Compound  Space group  Case  Functional  Remark  E_vac − E_VBM [eV]  experimental value
BaCuTeF  P4/nmm  (100) surface, 4.3 Å film  MS2  -  3.42  -
AlGa₂PSb₂  P3m1, #156  (112̄0) facet, 4.2 Å slab  PBEsol  -  5.21  -
zinc-blende GaN  F-43m  (110) surface, 7.9 Å film  r²SCAN  -  6.03  GaN (P63mc): ionisation energy = 7.5 eV (p-type; sum of electron affinity and band gap)
AsSbSe2Te  R3m  sheet, 3 layers  PBE+D3(BJ)  doubtful  5.22  -
PtSnTeSSe₂  -  neutral Te vacancy in a sheet, 36 atoms per supercell  PBE  doubtful  5.10  -
La₂SO₆  C2/c, #15  (001) facet, 15.9 Å slab  PBEsol  -  4.90  -
Bi2Sb2SeTe5  -  sheet  LDA  -  5.22  -
gallium telluride  -  2D form  PBEsol  -  5.01  -
InGaS2  R3m  sheet, 3 layers  r2SCAN+D4  doubtful  6.54  -
thortveitite-type indium germanate  -  (110) facet, 10.6 Å slab  HSE06@PBE  -  8.80  -
PbBrI  R3m, #160  2D form, 1-layer-thick film  vdW-DF-cx  doubtful  6.65  -
indium arsenide  -  slab model of the (110) surface, thickness of about 9 Å, with substitution of the outermost As by P  PBE+D3(BJ)  -  5.09  -
1T-tin diselenide  P3̄m1, #164  2D form, 2-layer  r2SCAN+D3(BJ)  -  6.30  -
zincblende gallium phosphide  -  (110) facet, 9.6 Å slab  r²SCAN  -  5.60  ionisation energy = 5.98 eV (single crystal, (110) face, 1x1 surface)
MoWS₃O  -  2D form  PBEsol  doubtful  5.86  -
galena (lead sulfide)  Fm3̄m, #225  (110) facet, 10.6 Å slab  HSE06  -  4.63  PbS (Fm-3m): ionisation energy = 5 eV (photoemission threshold)